{"compound": "an O vacancy in amorphous In-Sb oxide (In:Sb = 5:1)", "system": "mean over sites", "method": "HSE06", "remark": "a learned potential made the glass; probably too shallow; leaves out levels buried in the valence band, so may be too shallow; some of its traps are shallow in r2SCAN, and may ionise in a larger cell", "filled Kohn-Sham defect level relative to the conduction band minimum (charge 0) [eV]": -0.94}
{"compound": "an O vacancy holding one H in amorphous In-Si oxide (In:Si = 14:1)", "system": "mean over sites", "method": "r2SCAN", "remark": "a learned potential made the glass; not checked against measurements; leaves out levels buried in the valence band, so may be too shallow; some of its traps are shallow in r2SCAN, and may ionise in a larger cell", "filled Kohn-Sham defect level relative to the conduction band minimum (charge -1) [eV]": -0.01}
{"compound": "substitutional H on an O site in a-In2O3 (150-atom supercells)", "system": "mean over sites", "method": "HISS", "remark": "a learned potential made the glass; not checked against measurements; leaves out levels buried in the valence band, so may be too shallow; some of its traps are shallow in r2SCAN, and may ionise in a larger cell", "filled Kohn-Sham defect level relative to the conduction band minimum (charge -1) [eV]": -0.89}
{"compound": "an O vacancy in amorphous Sn-Zn oxide (Sn:Zn = 1:1)", "system": "mean over sites", "method": "HISS", "remark": "a learned potential made the glass; leaves out levels buried in the valence band, so may be too shallow; some of its traps are shallow in r2SCAN, and may ionise in a larger cell", "filled Kohn-Sham defect level relative to the conduction band minimum (charge 0) [eV]": -1.83}